DFT results

## PdAm(IO3)4 (P1)
r2SCAN results
electrons per atom (filled shells, I 5p): 2.2
band centre from the valence band top (filled shells, I 5p): -7.31 eV
electrons per atom (filled shells, O 2p): 4.8
band centre from the valence band top (filled shells, O 2p): -4.71 eV

## Ca(XeF2)4(AsF6)2 (P2_1)
r2SCAN+rVV10 results
electrons per atom (filled shells, As 4s): 0.6
band centre from the valence band top (filled shells, As 4s): -9.02 eV
electrons per atom (filled shells, As 4p): 0.9
band centre from the valence band top (filled shells, As 4p): -5.23 eV
electrons per atom (filled shells, Xe 5p): 4.6
band centre from the valence band top (filled shells, Xe 5p): -2.00 eV

## SrIrIn (C2/m)
r2SCAN results
electrons per atom (filled shells, Ir 5d): 8.3
band centre from the Fermi level (filled shells, Ir 5d): -2.48 eV
electrons per atom (filled shells, In 5s): 1.4
band centre from the Fermi level (filled shells, In 5s): -5.65 eV
electrons per atom (filled shells, In 5p): 2.3
band centre from the Fermi level (filled shells, In 5p): -2.63 eV

## Gd2ReO5 (P4/n)
r2SCAN results
electrons per atom (filled shells, O 2p): 4.9
band centre from the valence band top (filled shells, O 2p): -3.53 eV

## Ti4Mn3Cu (Pmmm)
r2SCAN results
electrons per atom (filled shells, Ti 3d): 3.0
band centre from the Fermi level (filled shells, Ti 3d): -1.68 eV
electrons per atom (filled shells, Mn 3d): 5.8
band centre from the Fermi level (filled shells, Mn 3d): -2.17 eV
electrons per atom (filled shells, Cu 3d): 9.6
band centre from the Fermi level (filled shells, Cu 3d): -3.57 eV

## YbBr2 (Pnnm)
r2SCAN+rVV10 results
electrons per atom (filled shells, Yb 5d): 1.0
band centre from the valence band top (filled shells, Yb 5d): -5.69 eV
electrons per atom (filled shells, Yb 4f): 14
band centre from the valence band top (filled shells, Yb 4f): -0.11 eV
electrons per atom (filled shells, Br 4p): 5.3
band centre from the valence band top (filled shells, Br 4p): -5.40 eV

## CdP2O6 (Pbca)
r2SCAN results
electrons per atom (filled shells, Cd 4d): 10
band centre from the valence band top (filled shells, Cd 4d): -5.45 eV
electrons per atom (filled shells, P 3p): 1.1
band centre from the valence band top (filled shells, P 3p): -5.57 eV
electrons per atom (filled shells, O 2p): 5.1
band centre from the valence band top (filled shells, O 2p): -2.80 eV

## Cs2YUSe4 (P2/m)
r2SCAN+rVV10 results
electrons per atom (filled shells, Se 4p): 4.8
band centre from the valence band top (filled shells, Se 4p): -3.43 eV

## CsPbCoCl5 (C2/c)
r2SCAN+U+rVV10 results
electrons per atom (filled shells, Cs 5p): 6.0
band centre from the valence band top (filled shells, Cs 5p): -6.56 eV
electrons per atom (filled shells, Pb 6s): 2.0
band centre from the valence band top (filled shells, Pb 6s): -6.00 eV
electrons per atom (filled shells, Pb 6p): 1.2
electrons per atom (filled shells, Co 3d): 7.2

## KCdICl2 (Cmcm)
r2SCAN+rVV10 results
electrons per atom (filled shells, K 3p): 6.0
band centre from the valence band top (filled shells, K 3p): -11.54 eV
electrons per atom (filled shells, Cd 4d): 10
band centre from the valence band top (filled shells, Cd 4d): -7.23 eV
electrons per atom (filled shells, I 5p): 5.6
band centre from the valence band top (filled shells, I 5p): -0.83 eV

## Rb4Ac3PuS8 (R-3m)
r2SCAN+rVV10 results
electrons per atom (filled shells, Pu 5f): 5.3
band centre from the valence band top (filled shells, Pu 5f): -0.59 eV
electrons per atom (filled shells, S 3p): 4.8
band centre from the valence band top (filled shells, S 3p): -2.31 eV

## Zr4MnCu (P4/mcc)
r2SCAN results
electrons per atom (filled shells, Zr 4d): 3.2
band centre from the Fermi level (filled shells, Zr 4d): -1.36 eV
electrons per atom (filled shells, Mn 3d): 5.7
band centre from the Fermi level (filled shells, Mn 3d): -2.56 eV
electrons per atom (filled shells, Cu 3d): 9.6
band centre from the Fermi level (filled shells, Cu 3d): -3.59 eV

## CuCoAlO4 (P4_122)
r2SCAN+U results
electrons per atom (filled shells, Cu 3d): 9.0
band centre from the valence band top (filled shells, Cu 3d): -4.92 eV
electrons per atom (filled shells, Co 3d): 7.2
band centre from the valence band top (filled shells, Co 3d): -2.62 eV
electrons per atom (filled shells, Al 3p): 0.6
band centre from the valence band top (filled shells, Al 3p): -4.72 eV

## Sc4Zn3Al (R-3m)
r2SCAN results
electrons per atom (filled shells, Sc 3d): 2.1
band centre from the Fermi level (filled shells, Sc 3d): -1.61 eV
electrons per atom (filled shells, Zn 3d): 9.9
band centre from the Fermi level (filled shells, Zn 3d): -7.27 eV
electrons per atom (filled shells, Al 3p): 3.0
band centre from the Fermi level (filled shells, Al 3p): -2.25 eV

## La2Ni4CuSn3 (P-4m2)
r2SCAN results
electrons per atom (filled shells, Cu 3d): 9.7
band centre from the Fermi level (filled shells, Cu 3d): -2.67 eV
electrons per atom (filled shells, Sn 5s): 1.4
band centre from the Fermi level (filled shells, Sn 5s): -7.75 eV
electrons per atom (filled shells, Sn 5p): 3.0
band centre from the Fermi level (filled shells, Sn 5p): -2.77 eV

## C6H8BrN3O2 (P2_1/c)
r2SCAN+rVV10 results
electrons per atom (filled shells, C 2p): 2.8
band centre from the valence band top (filled shells, C 2p): -5.06 eV
electrons per atom (filled shells, H 1s): 0.7
band centre from the valence band top (filled shells, H 1s): -5.42 eV
electrons per atom (filled shells, O 2p): 4.4
band centre from the valence band top (filled shells, O 2p): -3.27 eV

## YCo2B2C (I4/mmm)
r2SCAN results
electrons per atom (filled shells, C 2p): 3.3
band centre from the Fermi level (filled shells, C 2p): -4.55 eV

## Rb2Cu2Si8O19 (P2_1/m)
r2SCAN+U results
electrons per atom (filled shells, Rb 4p): 6.0
band centre from the valence band top (filled shells, Rb 4p): -8.76 eV
electrons per atom (filled shells, Cu 3d): 9.2
band centre from the valence band top (filled shells, Cu 3d): -2.93 eV
electrons per atom (filled shells, Si 3p): 0.9
band centre from the valence band top (filled shells, Si 3p): -5.27 eV

## Ca2TiTaN4 (P2/m)
r2SCAN results
electrons per atom (filled shells, Ti 3d): 2.3
band centre from the Fermi level (filled shells, Ti 3d): -4.06 eV
electrons per atom (filled shells, Ta 5d): 2.8
band centre from the Fermi level (filled shells, Ta 5d): -5.04 eV
electrons per atom (filled shells, N 2p): 4.4
band centre from the Fermi level (filled shells, N 2p): -4.28 eV

## C3H6N2O (I4_1/a)
r2SCAN+rVV10 results
electrons per atom (filled shells, N 2p): 3.9
band centre from the valence band top (filled shells, N 2p): -4.99 eV

## Rb3PdBr6 (P2_1/c)
r2SCAN+rVV10 results
electrons per atom (filled shells, Rb 4p): 6.0
band centre from the valence band top (filled shells, Rb 4p): -9.96 eV
electrons per atom (filled shells, Pd 4d): 8.6
band centre from the valence band top (filled shells, Pd 4d): -3.14 eV
electrons per atom (filled shells, Br 4p): 5.5
band centre from the valence band top (filled shells, Br 4p): -1.91 eV

## CaZr4N6 (Cmcm)
r2SCAN results
electrons per atom (filled shells, Zr 4d): 2.1
band centre from the valence band top (filled shells, Zr 4d): -2.76 eV
electrons per atom (filled shells, N 2p): 4.2
band centre from the valence band top (filled shells, N 2p): -2.13 eV

## LaMg2Rh2 (P4/mbm)
r2SCAN results
electrons per atom (filled shells, La 5d): 2.6
band centre from the Fermi level (filled shells, La 5d): -2.50 eV
electrons per atom (filled shells, La 4f): 0.3
band centre from the Fermi level (filled shells, La 4f): -1.76 eV
electrons per atom (filled shells, Rh 4d): 8.7
band centre from the Fermi level (filled shells, Rh 4d): -2.15 eV

## Ru2NbAl (P4/mmm)
r2SCAN results
electrons per atom (filled shells, Ru 4d): 7.4
band centre from the Fermi level (filled shells, Ru 4d): -3.14 eV
electrons per atom (filled shells, Nb 4d): 3.9
band centre from the Fermi level (filled shells, Nb 4d): -3.68 eV
electrons per atom (filled shells, Al 3p): 2.1
band centre from the Fermi level (filled shells, Al 3p): -4.08 eV

## La2Ir2Ag (Immm)
r2SCAN results
electrons per atom (filled shells, La 5d): 2.2
band centre from the Fermi level (filled shells, La 5d): -2.80 eV
electrons per atom (filled shells, La 4f): 0.2
band centre from the Fermi level (filled shells, La 4f): -2.18 eV
electrons per atom (filled shells, Ir 5d): 8.1
band centre from the Fermi level (filled shells, Ir 5d): -2.47 eV

## Ni2TeO6 (P4_2/mnm)
r2SCAN+U results
electrons per atom (filled shells, Ni 3d): 8.0
band centre from the Fermi level (filled shells, Ni 3d): -3.40 eV
electrons per atom (filled shells, Te 5s): 0.7
band centre from the Fermi level (filled shells, Te 5s): -10.21 eV
electrons per atom (filled shells, Te 5p): 1.2
band centre from the Fermi level (filled shells, Te 5p): -6.00 eV

## Rh2ZnGa (P4/mmm)
r2SCAN results
electrons per atom (filled shells, Rh 4d): 8.6
band centre from the Fermi level (filled shells, Rh 4d): -2.40 eV
electrons per atom (filled shells, Zn 3d): 10
band centre from the Fermi level (filled shells, Zn 3d): -6.98 eV
electrons per atom (filled shells, Ga 4s): 1.0
band centre from the Fermi level (filled shells, Ga 4s): -7.56 eV

## Ag3InF7 (Cm)
r2SCAN results
electrons per atom (filled shells, F 2p): 5.6
band centre from the Fermi level (filled shells, F 2p): -3.97 eV

## CsBiBrF3 (C2/m)
r2SCAN results
electrons per atom (filled shells, Cs 5p): 6.0
band centre from the valence band top (filled shells, Cs 5p): -6.17 eV
electrons per atom (filled shells, Bi 6s): 1.8
band centre from the valence band top (filled shells, Bi 6s): -8.07 eV
electrons per atom (filled shells, Bi 6p): 1.2
band centre from the valence band top (filled shells, Bi 6p): -3.63 eV

## Ag3SnSb (P2_1/m)
r2SCAN results
electrons per atom (filled shells, Sb 5s): 1.9
band centre from the Fermi level (filled shells, Sb 5s): -9.30 eV
electrons per atom (filled shells, Sb 5p): 3.6
band centre from the Fermi level (filled shells, Sb 5p): -3.03 eV

## YAsSe4 (P-1)
r2SCAN+rVV10 results
electrons per atom (filled shells, Y 4d): 1.7
electrons per atom (filled shells, As 4s): 1.5
band centre from the valence band top (filled shells, As 4s): -12.44 eV
electrons per atom (filled shells, As 4p): 2.9
electrons per atom (filled shells, Se 4p): 4.4
band centre from the valence band top (filled shells, Se 4p): -2.17 eV

## NiRhZnSn (F-43m)
r2SCAN results
electrons per atom (filled shells, Sn 5s): 1.4
band centre from the Fermi level (filled shells, Sn 5s): -8.92 eV
electrons per atom (filled shells, Sn 5p): 3.1
band centre from the Fermi level (filled shells, Sn 5p): -4.48 eV